Simulation summary

Within DFT-r2SCAN, Sr2NiP2 in C2/m is found to have an absorption of a small sphere in water (400 to 700 nm) of 17 μm²/μm³ and an absorption of a small sphere in water (700 to 1350 nm) of 7.8 μm²/μm³. Within r2SCAN+rVV10, monoclinic Sn₆PTe₃S₂ in C2/m is found to have a colour CIELAB (L*) of 86, a colour CIELAB (a*) of 0.00, a colour CIELAB (b*) of 1 and a colour CIELAB (C*) of 1.